First-principles data

rutile GeO2 in P42/mnm, interstitial H, in its lowest form at each charge | r²SCAN (remark: not checked against measurements) | relaxation volume in charge state +1 with the Fermi level at the valence band maximum: 3.1 Å^3 | trace of the relaxation volume tensor for q = +1, E_F at the CBM: 11.3 Å^3 | dE_f/dε_∥ ((001) biaxial strain, tension positive, charge state +1, E_F = E_VBM): -71 meV/% | strain derivative of the defect formation energy for uniaxial stress along [100] (tensile strain positive), charge state +1, E_F at the VBM, minimum over defect orientations: -60 meV/% | max ∂E_form/∂ε for [100] uniaxial stress, tension positive, maximum taken over orientations, charge state q = +1, ε_F = VBM: 23 meV/%
ionizing collision of an electron with a free GeClI molecule producing GeI + Cl⁺ + 2e | CCSD(T)//ωB97X-D3(BJ) (remark: not checked against measurements) | 0 K thermochemical limit for the reaction: 16.78 eV
Co(0001) carrying one adatom, reaction Co* + HCOOH(g) → Co(HCOO)* + 0.5 H2(g) at the added Co atom (originally bonded to 3 Co), 1.31 nm^2 surface supercell | r2SCAN+rVV10 (remark: not checked against measurements; a state may be metastable) | reaction energy of the ligand's uptake: -1.76 eV
gas-phase dissociative ionization e⁻ + Ge(SiMe3)Cl3 → GeCl3 + SiMe3⁺ + 2 e⁻ | ωB97M-V//ωB97X-D3(BJ) (remark: not checked against measurements) | 0 K thermochemical limit for the reaction: 9.50 eV
Al3Hf in I4/mmm, off-center O on Al's site, the 4d Al site, D022 structure | LAK + defect scattering theory (remark: not checked against measurements; another form has nearly the same energy) | Tr(Δρ_0)/(3c) (c → 0): 43.2 μΩ cm per at.%
gas-phase reaction CH3N(CH3)CHCH2 → CH3N(CH2)CHCH2 + H | a collision-limit estimate on ωB97M-V//PBE0-D3(BJ) with Lindemann falloff (remark: not checked against measurements) | log10 of an upper bound on the rate constant in s⁻¹ at 300 °C, in 100 Pa of N2: -17.5
monoclinic HfO2, interstitial H atom adjacent to Zr substituting for Hf, net magnetization 1 μB (q = 0), 0 μB (q = -1), metastable geometry for q = 0 | r²SCAN (remark: one charge is never the lowest (negative U); the host also self-traps holes; such energies were too low in their lab check) | vertical emission energy for recombination of a valence band hole with the defect in charge state -1: 0.45 eV | vertical photoionization energy for hole emission from charge state 0: 3.84 eV
reaction Ru(tmm)(CO)3* + O* → Ru(CO)3* + CH2C(CH2)CH2O* on Ru(0001), tmm: trimethylenemethane | harmonic transition-state theory on rev-vdW-DF2 (remark: this method missed its lab check on barriers; DFT didn't follow the whole path) | log10 k_fwd (s⁻¹ per site, unit coverages) at 200 °C: -5.8 | log10 k_fwd (s⁻¹ per site, unit coverages) at 300 °C: -2.5 | log10 k_fwd (s⁻¹ per site, unit coverages) at 400 °C: -0.2 | log10 of the reverse rate coefficient in s⁻¹ per surface site at 300 °C, for unit coverages of the reacting species: -1.7
TiCl4 adsorbed on the bare a-InGaZnO4 surface (a = amorphous), molecularly adsorbed at 0.86 per nm² | HSE06-D3//r2SCAN+rVV10 (remark: not checked against measurements; one small patch, and a learned potential made the glass) | adsorption energy, defined as E(adsorbate/surface) − E(surface) − E(free adsorbate): -3.26 eV
amorphous SiO2 with 4.1 OH per nm², reaction O-H* + MoCp2H2 → O-MoH(C5H5)2* + H2 (MoCp2H2 = bis(cyclopentadienyl)dihydridomolybdenum), 1.45 nm² cell | HSE06-D3(BJ)//r2SCAN+rVV10 (remark: r2SCAN+rVV10 missed its lab check on barriers; a higher saddle may lie on the way; one patch of a glass that a learned potential made; the reference surface relaxed to a lower form; the slab has a lower form; the surface rearranged as it relaxed) | saddle-point energy relative to the isolated reactants: 0.25 eV
Rh in Fm-3m, W_Rh at the 60° 1/2⟨110⟩ dislocation, 1/2⟨110⟩(111) slip system, dislocation line along ⟨110⟩, one defect every 8.0 Å along the dislocation | PBEsol (remark: the same calculation in r2SCAN missed its lab check in other metals) | binding energy to the dislocation (positive = attractive): 0.29 eV
reaction Mo(CH2CHCH2)Cp(CO)* → Mo(CH2CHCH2)(Cp)* + CO* on Mo(321) | RPBE//rev-vdW-DF2 (remark: this method puts whole depositions too far uphill) | reaction energy with each species adsorbed separately: 0.03 eV
reaction Al(iPr-amd)(CH3)* → Al(CH3)* + iPr-amd* on Cu(111), iPr-amd: N,N'-diisopropylacetamidinate | harmonic transition-state theory on optB88-vdW//rev-vdW-DF2 (remark: the same calculation in rev-vdW-DF2 missed its lab check on barriers; the saddle has no imaginary mode on a rigid slab) | 200 °C forward rate constant, log10(k/s⁻¹): -2.1 | 300 °C forward rate constant, log10(k/s⁻¹): 0.3 | 400 °C forward rate constant, log10(k/s⁻¹): 2.1 | log10 of the reverse rate coefficient in s⁻¹ per surface site at 300 °C, for unit coverages of the reacting species: 9.9
single gas-phase pair of neutral Tc and Ta atoms, lowest state found, E(AB) − E(A) − E(B) | scalar-relativistic MP2 (remark: not checked against measurements; lacks spin-orbit coupling, which matters here; far from CCSD(T), as second order isn't enough) | two-body interaction energy at 1.6 Å separation: -3.096 eV | two-body interaction energy at 1.8 Å separation: -9.615 eV
wurtzite GaN with 16.7% Mg and 16.7% Si on the cation sublattice, (0001) film, biaxial strain ε = +2%, one Ga32Mg8Si8N48 quasirandom cell, no domain walls | r²SCAN (remark: not checked against measurements) | stiffness coefficient C11: 304 GPa | stiffness coefficient C12: 97 GPa | stiffness coefficient C13: 90 GPa | stiffness coefficient C33: 317 GPa | stiffness coefficient C44: 99 GPa
Rh single atom + V_Te(top) + V_Te(bottom), same column, in free-standing 1H-MoTe2 monolayer | HSE06+rVV10 on r2SCAN+rVV10 geometries (remark: not checked against measurements; a trap on the path costs more to leave; leaving the opening costs more) | E_b for penetration through the sheet, from the landing site: 0.30 eV
a-Ga2O3, one He atom, at the migration bottleneck of one glass model, inside a ring with 4 Ga and 4 O members, centred 1.83 Å from the nearest atom before gas insertion, tightest contact 2.00 Å from guest He to host O | r2SCAN on r2SCAN+rVV10 geometries (remark: not checked against measurements; a learned potential made the glass) | permeation barrier (highest point on the lowest-barrier path through the glass, relative to the free gas): 1.42 eV | diffusion activation energy E_D (maximum along the most favourable pathway through the glass, measured from the most stable site): 1.13 eV
Co occupying Si sites at the (011) twin plane in C54 TiSi2, 0.88 at./nm² of solute, a < b < c | r2SCAN + Landauer transport (remark: this method missed its lab check on pure metals' clean boundaries; what a magnetic solute adds depends strongly on the functional; the functionals differ on the solute's moment; may not be converged) | ΔRA relative to the clean boundary: 0.249 fΩ m² | RA: 1.08 fΩ m² | average probability of electron reflection: 39.7 % | Landauer conductance divided by cross-sectional area: 0.3690 ×10¹⁵ S/m²
diamond cubic Si, As–vacancy pair, M_tot = 0 μ_B at q = +1, M_tot = 1 μ_B at q = 0 | HSE06 (remark: such values missed their lab check) | PL band width W(0 K) for electron capture by the +1 state: 0.13 eV
a-GaZnO (Ga:Zn = 2:1), Ga atom (neighbours O at 1.83, 1.84, 1.86 and 1.88 Å; nearest metal Zn at 3.03 Å; 4.47 Å from the defect) at an O vacancy (charge +1; the missing O was bonded to 2 Ga and 1 Zn; nearest metals Ga at 1.6 Å, Zn at 2.0 Å, Ga at 2.5 Å, Zn at 2.9 Å and Ga at 3.1 Å) | HSE06 on r2SCAN geometries (remark: a learned potential made the glass; this form is never the stable one in HSE06) | local s spin magnetization inside the PAW sphere: 0.004 electrons | atomic p spin population (PAW sphere): 0.004 electrons | net spin of d character in the atom's projector augmented-wave sphere: 0.001 electrons
an isolated pair of neutral K and Sr atoms, lowest electronic state found, relative to the separate atoms | scalar-relativistic LDA (remark: not checked against measurements) | two-body interaction energy at 0.25 Å separation: 7864.4 eV | two-body interaction energy at 0.3 Å separation: 5152.0 eV | two-body interaction energy at 0.35 Å separation: 3583.3 eV | two-body interaction energy at 0.4 Å separation: 2551.0 eV | two-body interaction energy at 0.45 Å separation: 1807.7 eV | two-body interaction energy at 0.5 Å separation: 1317.7 eV
alpha-Ge, interstitial H atom, defects of charge +1 at 1×10²⁰ cm⁻³, 300 K, single-mode relaxation time approximation, no scattering by free electrons or holes | r2SCAN + T-matrix and Boltzmann transport (remark: this method missed its lab check on dopants that give free carriers; rough, as an atom is too loosely held to be harmonic) | frequency below which phonons contribute 50% of κ_L: 1.4 THz | phonon mean-free-path threshold below which 50% of heat conduction occurs: 470 nm
the aqueous cleavage of the Si-N bond of Si(NHSiH3)3-NH2 (a cluster model of silicon nitride) by HO2⁻ (keeping its O-O bond), 3 further explicit waters, etchant at 1 mol/L, associative path | ωB97M-V/SMD//B3LYP-D4 (remark: this method missed its lab check; ωB97M-V's Si-N barriers are far below those from measured etch rates) | maximum Gibbs energy rise from the reactants or any minimum to a later transition state at 25 °C: 51.0 kJ/mol | log10 of the pseudo-first-order Eyring rate constant per bond in s⁻¹ at 25 °C and 1 mol/L etchant: 3.9 | Eyring log(k_2/M⁻¹ s⁻¹) per bond at 25 °C and infinite dilution: 3.9
gas-phase electron-impact dissociative ionization GeCl3(OSiH3) + e⁻ → SiH3O⁺ (rearranged) + GeCl3 + 2e⁻ | ωB97M-V//ωB97X-D3(BJ) (remark: not checked against measurements) | 0 K thermochemical limit for the reaction: 10.41 eV